Computed values

r²SCAN run on 3R-CuO2Y, W-for-Cu substitution, 1-in-13 replacement finished: substitution energy = 3.08 eV
r2SCAN+rVV10 run on In2Pt9W in P4/mmm, No. 123, Pd-for-Pt substitution (site 3 of 4), 1-in-18 replacement finished: density of states within about 0.4 eV of the Fermi level = 0.481 states/eV per atom